First-principles data

We ran DD-RSH-CAM on a neutral vacant oxygen site (site 3 of 4) in CuZn<sub>2</sub>P<sub>2</sub>O<sub>8</sub> (space group P-1, No. 2) (cell size N<sub>atoms</sub> = 26) (remark: doubtful) and found that its theoretical width of the largest electronic gap close to E<sub>F</sub> is 5.574 eV.

When a neutral S-on-Te antisite (site 2 of 2) in Cd8S3Se3Te2 (space group Pm) (32-atom cell) is calculated with HSE06, the theoretical width of the largest electronic gap close to E<sub>F</sub> is 1.409 eV and the theoretical E<sub>gap</sub> (HOMO-LUMO) is 1.409 eV.